C20H16Br2 (P-1, No. 2), at 3 GPa by r²SCAN+D4 => calculated energy band gap 2.99 eV